Calculated properties

According to DFT-r2SCAN, Pr3Si2S8Br (C2/c) has an electron band mass of 1.60 mₑ.
At the DFT-r2SCAN level, yttrium nickel phosphide (Y2NiP2) (P63/mmc, #194) shows a spectral reflectance R(λ) at 450 nm of 34 %, a spectral reflectance R(λ) at 550 nm of 43 %, a spectral reflectance R(λ) at 633 nm of 39 % and a spectral reflectance R(λ) at 650 nm of 40 %.
According to DFT-r2SCAN, the Ir-Pd-Ga compound Ir4PdGa5 (P4/mmm, #123) has an average Ir Bader charge of -0.90 e, an average Pd Bader charge of -0.50 e and an average Ga Bader charge of 0.82 e.
According to DFT-r2SCAN, magnesium zinc silicide (Mg14ZnSi) (P-6m2, #187) has an unscreened Drude ħω_p of 5.07 eV, a lowest principal unscreened plasma frequency of 4.85 eV, an energy of the lowest-lying plasmon of 11.52 eV, a localised surface plasmon Q factor (−ε1/ε2) for 633 nm light of 2.0, a total solar absorptance of an opaque surface of 14 % and a visible transmittance T_vis at a film thickness of 10 nm of 18 %.
According to r2SCAN shifted to the HSE06 gap, ordered Cs1.5Rb0.5CdSn (Pm, #6) has a n (λ = 589 nm, E at 32° to a) of 2.83, a b-axis refractive index at 589 nm of 3.81 and a principal index of refraction at λ = 589 nm with vibration direction 49° from c of 4.34.
According to DFT-r2SCAN, CoSSe (Pmn21, #31) (remark: metallic, and in good metals electrons carry most of the heat) has a ratio of bulk to shear moduli (K/G) of 1.93, a P-wave velocity VP of 5.57 km/s, a vt of 3.08 km/s, an average sound velocity of 3.43 km/s, a Debye temperature of 407 K and a theoretical minimum κL of 1.0 W m-1 K-1.
According to DFT-HSE06, HgO6Se2Tl2 (R-3m, #166) has a calculated smallest direct band-gap energy Eg,dir of 3.37 eV, a calculated electronic band gap Eg with SOC included of 3.28 eV and a calculated Eg^dir (with SOC) of 3.36 eV.
At the DFT-r2SCAN level, tantalum vanadium gallium carbide (TaVGaC) (P63mc, #186) shows a modulus of rigidity (G) of 123 GPa, a Young's modulus of elasticity of 304 GPa, a Poisson coefficient of 0.24, a crystallographic density Dx of 9.98 g/cm^3, a K of 196 GPa and an AU of 0.21.
At the DFT-r2SCAN level, CuSbS (Pnma) shows a Cu–S nearest-neighbor distance of 2.28 Å and a Sb–S nearest-neighbor distance of 2.48 Å.
At the DFT-r2SCAN level, the Ca-Sn compound CaSn2 (R-3m, #166) shows a modulus of rigidity (G) of 28.7 GPa, a Young's modulus of elasticity of 69.8 GPa, a Poisson coefficient of 0.22, a crystallographic density Dx of 4.88 g/cm^3, a K of 41.0 GPa and an AU of 0.03.
At the DFT-r2SCAN level, the Ta-Ir-Zn compound Ta4Ir5Zn (P4/mmm, #123) shows a resistivity–mean free path product along the worst axis of 12.3 ×10⁻¹⁶ Ω m².
At the r2SCAN+U level, CrMnO6Te (C2/c, #15) shows an incompressibility of 149 GPa.
At the DFT-r2SCAN level, the Zr-Ti-Pt compound ZrTiPt (Imma, #74) shows an incompressibility of 170 GPa.
At the r2SCAN with spin–orbit coupling level, C8H12BrNO3 (P1, #1) shows a SOC-induced valence-band spin splitting of 0.00 meV and a magnitude of the conduction-band spin splitting of 0.00 meV.
According to r2SCAN+U+rVV10, francium bismuth manganese chloride (FrBiMnCl6) (P312, #149) has an onset of opposite-spin states below the top of the valence band of 0.36 eV and a spin splitting between the conduction band edges of 0.06 eV.
According to r2SCAN+rVV10, C14H11NO (P21, #4) has a ΔE_hull of 241 meV atom⁻¹, a cohesive energy Ec of 5.24 eV atom⁻¹ and a crystallographic density Dx of 1.32 g/cm^3.
At the DFT-HSE06 level, AgBa2ClO2 (R-3m, #166) shows a calculated bandgap energy of 4.03 eV.
According to r2SCAN+rVV10, Y3AsTe2 (C2/m) has a DOS(EF) of 0.40 per eV per atom.
According to r2SCAN+rVV10, lithium mercury protactinium chloride (LiHgPaCl6) (P-31c, #163) has a ΔE_hull of 72 meV atom⁻¹, a cohesive energy Ec of 3.75 eV atom⁻¹, a crystallographic density Dx of 3.56 g/cm^3 and a ΔHf (incl. SOC) of -1.849 eV atom⁻¹.
At the DFT-r2SCAN level, PdPt14Ge (Cmmm) shows a plasma energy of 6.68 eV, a vF,rms of 5.13 ×10⁵ m/s, a resistivity–mean free path product (ρλ) of 6.11 ×10⁻¹⁶ Ω m², a ħω_p,min of 5.95 eV, a largest principal plasma frequency of 7.02 eV and a resistivity–mean free path product along the best axis of 5.52 ×10⁻¹⁶ Ω m².
According to DFT-r2SCAN, the Y-Cu-Zn compound YCu2Zn2 (I4/mmm, #139) has a ΔEf of -0.27 eV atom⁻¹.
At the DFT-r2SCAN level, ordered Ge0.5Si0.5O2 (P3121, #152) shows a ratio of bulk to shear moduli (K/G) of 1.21, a P-wave velocity VP of 5.07 km/s, a vt of 3.18 km/s, an average sound velocity of 3.50 km/s, a Debye temperature of 443 K and a theoretical minimum κL of 1.1 W m-1 K-1.
At the r2SCAN+U level, double perovskite Ba2MnMoO6 (Fm-3m, #225) shows a modulus of rigidity (G) of 68.4 GPa, a Young's modulus of elasticity of 175 GPa, a Poisson coefficient of 0.28, a crystallographic density Dx of 6.28 g/cm^3, a K of 133 GPa and an AU of 0.14.
According to DFT-r2SCAN, the Sr-Mg-Al compound SrMg4Al (Pmma, #51) has a DOS(EF) of 0.34 per eV per atom.